Within PET-OMAD-S (machine-learned potential), a neutral Ga-on-Zr antisite in Zr3RhGa5 (P31m) (27-atom cell, from the pure elements) is found to have a formation enthalpy of 1.85 eV.
the Mn-Cu-Al compound MnCu3Al4 (P4/mmm) was studied in DFT (PBEsol), where its mean atomic volume equals 12.7 A^3/atom.
Al at the Mg position in magnesium rhodium cobalt carbide MgRhCo2C (Pmmm) (site fraction 1/6) was studied in hybrid DFT (HSE06) (remark: doubtful: it includes the strain energy of another functional's geometry), where its energy of substitution equals -0.50 eV.
Within DFT (PBEsol), YScTe (P4/nmm) is found to have a lowest Γ-point phonon frequency excluding acoustic modes (imaginary reported as negative) of 84.65 cm-1.